1. intermediate in the aqueous oxidation of the Ge-Si bond of GeH2(OH)-SiH3 (a cluster model of SiGe) by peracetic acid with HF, 3 further explicit waters, etchant at 1 mol/L, its parts already together, multistep oxidation; at this point: with the bond whole: B3LYP-D4/C-PCM length of the Ge–Si bond to the leaving group 2.400 Å
2. the reaction CH3CH* → CH3* + CH* on Al-terminated NiAl(100): r2SCAN+rVV10//rev-vdW-DF2 (remark: not checked against measurements) reaction energy at infinite separation of the adsorbed species -0.51 eV
3. decomposition of adsorbed SiH₃I to adsorbed SiH₃ and adsorbed I on silicon-terminated HfSi(210) (indexed with b < c < a): r2SCAN+rVV10//rev-vdW-DF2 (remark: the same calculation in rev-vdW-DF2 missed its lab check; it probably has a faster way to split; no saddle was found on the path) ΔE_max of the proposed path vs. adsorbed reactant 0.00 eV, energy of the highest point on the proposed path relative to the gas-phase reactant -2.05 eV
4. Ga7AlAs8 [F-43m], Ru on Al's site, an ordered alloy: DFT-HSE06 nearest-neighbor Ru-As distance (charge state +1) 2.37 Å, Δr(Ru) from the lattice site, q = +1 0.04 Å, nearest-neighbor Ru-As distance (charge state 0) 2.37 Å, Δr(Ru) from the lattice site, q = 0 0.04 Å, nearest-neighbor Ru-As distance (charge state -1) 2.35 Å, Δr(Ru) from the lattice site, q = -1 0.21 Å
5. Al-terminated Ni₂Al₃(101̄1) with an adlayer of CO, A = 1.21 nm²: RPBE//rev-vdW-DF2 (remark: not checked against measurements; a forced packing, past saturation) integral adsorption energy per adsorbate at 13.2 nm⁻² (negative if bound) -0.13 eV
6. clean (111) surface of copper, C atom (in CO; bonded to O, and to 3 Cu of the surface; one of 2 alike) of the adsorbed product of the step Co(C5H5)(CO)* → Co(C5H5)* + CO* (earlier: CoCp(CO)2 dissociates at its bond to CO), θ = 1.14 nm⁻²: r2SCAN on r2SCAN+rVV10 geometries (remark: may be in another magnetic state; the product may have lower forms) C Bader charge (ground state) 0.70 e, Bader charge of C with the core hole (hole charge included) 0.00 e, core-hole-induced increase in the adsorbate's Bader electron count (overestimates CT) 1.19
7. BaTiO₃ perovskite with 2 N on O sites and 1 oxygen vacancy per 8 f.u., lowest-energy configuration found, zero stress, space group P1, pseudocubic axes with a ≤ b ≤ c: DFT-PBEsol (remark: the same calculation in r2SCAN+rVV10 missed its lab check; the cell is polar, so this may be a frozen ferroelectric's response) soft-mode frequency along the a axis 77 cm-1, soft TO mode frequency for E ∥ b 167 cm-1, c-axis soft-mode frequency 154 cm-1, Δε_soft/ε_ion along a 0.73, Δε_soft/ε_ion along b 0.26, soft-mode fraction of the ionic dielectric constant along c 0.22
8. the reaction NH3* → NH2* + H* on Ir(211) precovered with 9.1 NH per nm², 1.09 nm² cell: r2SCAN+rVV10//rev-vdW-DF2 (remark: not checked against measurements; the layer rearranges into a higher form than its reference, and a lower one may exist) reaction energy at infinite separation of the adsorbed species 0.35 eV